DFT results

According to DFT-r2SCAN, Fr2AgAuS2 in C2/m has a mean high-frequency relative permittivity of 4.073 and a direction-averaged n(0) of 2.018.
According to r2SCAN+D3(BJ)-ATM, Mg2 O8 Zr3 in C2/m has a mean high-frequency relative permittivity of 3.766 and a direction-averaged n(0) of 1.941.
According to DFT-r2SCAN, Rb2SeCl4IBr in I4mm has a mean high-frequency relative permittivity of 3.836 and a direction-averaged n(0) of 1.959.
At the DFT-PBEsol level, CsZnP in P-6m2 (remark: doubtful) shows a mean high-frequency relative permittivity of 8.588, a lattice thermal conductivity (κxx + κyy + κzz)/3 at 300 K of 4.111 W/mK, an in-plane (⊥ c) lattice thermal conductivity at 300 K of 5.199 W/mK, a lattice thermal conductivity κL along c at 300 K of 1.935 W/mK, an average lattice thermal conductivity of the isotopically pure crystal at 300 K of 4.237 W/mK and a direction-averaged n(0) of 2.930.
According to DFT (LDA), Al1 B1 Ba1 O6 Sn1 in R3 has a mean high-frequency relative permittivity of 3.313, a direction-averaged n(0) of 1.820 and a birefringence n∥ − n⊥ relative to the optic axis of -0.099.
At the DFT (LDA) level, Ca1 F1 H2 Rb1 in P4/mmm ([100] axis strained uniaxially by +1.6%) shows a mean high-frequency relative permittivity of 2.919 and a direction-averaged n(0) of 1.708.
At the DFT-PBEsol level, HfGeO4 in I41/amd shows a mean high-frequency relative permittivity of 4.350 and a direction-averaged n(0) of 2.086.
According to DFT-PBEsol, Be2 Hg2 Mg1 S6 Zn1 in Cm has a mean high-frequency relative permittivity of 6.477 and a direction-averaged n(0) of 2.545.
According to DFT-PBEsol, tetragonal strontium molybdate has a mean high-frequency relative permittivity of 3.746, a direction-averaged n(0) of 1.935 and a birefringence n∥ − n⊥ relative to the optic axis of 0.008. When it is measured, the refractive index is 1.91 (at 589 nm).
According to r2SCAN+D3(BJ)-ATM, B2 Ba1 Mg1 S6 Sr1 in Cm ((100) plane strained biaxially by +2%) has a mean high-frequency relative permittivity of 4.614 and a direction-averaged n(0) of 2.148.
At the DFT-r2SCAN level, Li2 Lu3 Na1 S6 in C2/m shows a mean high-frequency relative permittivity of 5.173 and a direction-averaged n(0) of 2.274.
At the r2SCAN+D3(BJ) level, Ga2 Hf1 Mg1 O6 in R3 shows a mean high-frequency relative permittivity of 3.925, a direction-averaged n(0) of 1.981 and a birefringence n∥ − n⊥ relative to the optic axis of -0.045.
According to EV93, Cd1 Sb2 in Pna2₁ (remark: doubtful) has a mean high-frequency relative permittivity of 12.07 and a direction-averaged n(0) of 3.474.
According to EV93, As1 Au1 Na1 Rb1 in Ama2 has a mean high-frequency relative permittivity of 7.666 and a direction-averaged n(0) of 2.769.
According to DFT-PBEsol, HfTiSi2S8 in I-4m2 (-0.75% uniaxial strain along [100]) (remark: doubtful) has a mean high-frequency relative permittivity of 11.23 and a direction-averaged n(0) of 3.351.
At the DFT-PBEsol level, Cu3 Rb1 Se1 Te1 in P3m1 (remark: doubtful) shows a mean high-frequency relative permittivity of 6.511 and a direction-averaged n(0) of 2.552.
At the DFT-PBEsol level, Nb1 O8 Sc2 Ta1 in C2 shows a mean high-frequency relative permittivity of 5.532 and a direction-averaged n(0) of 2.352.
At the DFT-PBEsol level, CsRbZn2I6 in Cm (remark: doubtful: it relaxed to a cell whose proportions differ from the given one's by over 8%) shows a mean high-frequency relative permittivity of 3.791 and a direction-averaged n(0) of 1.947.
At the DFT-PBEsol level, Hg2 Mg1 S8 Zn5 in P3m1 (remark: doubtful) shows a mean high-frequency relative permittivity of 6.832, a lattice thermal conductivity (κxx + κyy + κzz)/3 at 300 K of 3.181 W/mK, an in-plane (⊥ c) lattice thermal conductivity at 300 K of 4.135 W/mK, a lattice thermal conductivity κL along c at 300 K of 1.275 W/mK, an average lattice thermal conductivity of the isotopically pure crystal at 300 K of 3.303 W/mK and a direction-averaged n(0) of 2.614.
According to EV93, Al1 In1 Li2 Se4 in I4̄ has a mean high-frequency relative permittivity of 4.943, a direction-averaged n(0) of 2.223 and a birefringence n∥ − n⊥ relative to the optic axis of 0.065.
According to DFT-r2SCAN, Ag1 Li1 Te2 Zn1 in P3m1 (using the NaLiZnTe₂ cell parameters) (remark: doubtful) has a mean high-frequency relative permittivity of 7.875 and a direction-averaged n(0) of 2.806.
According to DFT-r2SCAN, Na6 O2 S1 in P3̄1m has a mean high-frequency relative permittivity of 3.183 and a direction-averaged n(0) of 1.784.
At the DFT-r2SCAN level, Br3 Cl1 Cs1 In1 Rb2 in Pm ((001) plane strained biaxially by +0.8%) shows a mean high-frequency relative permittivity of 2.831 and a direction-averaged n(0) of 1.683.
At the DFT-r2SCAN level, Ba1 Lu4 O8 Pb1 in Amm2 ((001) plane strained biaxially by +3%) shows a mean high-frequency relative permittivity of 4.511 and a direction-averaged n(0) of 2.124.